First-principles data

crystal; symmetry; system; functional; ground-state Bader charge of O [e]; shift in the QTAIM atomic charge of O from its value in the defect-free crystal [e]
alpha-quartz silica; P3221, No. 154; vacancy–fluorine defect pair (VSi–FO), charge -3, atom: O with 1 Si at 1.54 Å, 1.8 Å from the defect; DFT-r2SCAN; -1.54; 0.08